ZrNiAuAl (space group P-6m2, hexagonal)
functional: r2SCAN
reflectance at 450 nm: 50 %
reflectance at 550 nm: 49 %
reflectance at 633 nm: 44 %
reflectance at 650 nm: 43 %

Sc6Ag5Ga (space group Cmmm, orthorhombic)
functional: r2SCAN
reflectance at 450 nm: 40 %
reflectance at 550 nm: 37 %
reflectance at 633 nm: 43 %
reflectance at 650 nm: 45 %

Au4HgP10 (space group R3m)
functional: r2SCAN
reflectance at 450 nm: 40 %
reflectance at 550 nm: 34 %
reflectance at 633 nm: 36 %
reflectance at 650 nm: 36 %

Hf4CuSi3 (space group Pmm2, orthorhombic)
functional: r2SCAN
reflectance at 450 nm: 46 %
reflectance at 550 nm: 48 %
reflectance at 633 nm: 50 %
reflectance at 650 nm: 50 %

In3BiTe (space group P2_1/m, monoclinic)
functional: r2SCAN+rVV10
reflectance at 450 nm: 57 %
reflectance at 550 nm: 59 %
reflectance at 633 nm: 59 %
reflectance at 650 nm: 60 %

Sr5Ir2Ga5 (space group C2/m, monoclinic)
functional: r2SCAN
reflectance at 450 nm: 47 %
reflectance at 550 nm: 50 %
reflectance at 633 nm: 52 %
reflectance at 650 nm: 55 %

Ca2Pd4As3 (space group I-4m2, tetragonal)
functional: r2SCAN
reflectance at 450 nm: 42 %
reflectance at 550 nm: 44 %
reflectance at 633 nm: 50 %
reflectance at 650 nm: 52 %

Sc6Ir2Ga (space group Immm, orthorhombic)
functional: r2SCAN
reflectance at 450 nm: 48 %
reflectance at 550 nm: 51 %
reflectance at 633 nm: 53 %
reflectance at 650 nm: 53 %

DyScSb (space group P4/nmm)
functional: r2SCAN+rVV10
reflectance at 450 nm: 38 %
reflectance at 550 nm: 37 %
reflectance at 633 nm: 40 %
reflectance at 650 nm: 40 %

Sc2ZnP (space group Amm2, orthorhombic)
functional: r2SCAN
reflectance at 450 nm: 35 %
reflectance at 550 nm: 36 %
reflectance at 633 nm: 35 %
reflectance at 650 nm: 36 %

Y4GaCSb (space group Cmcm, orthorhombic)
functional: r2SCAN
reflectance at 450 nm: 39 %
reflectance at 550 nm: 40 %
reflectance at 633 nm: 44 %
reflectance at 650 nm: 44 %

ScMgIr2 (space group P4/mmm, tetragonal)
functional: r2SCAN
reflectance at 450 nm: 51 %
reflectance at 550 nm: 56 %
reflectance at 633 nm: 55 %
reflectance at 650 nm: 54 %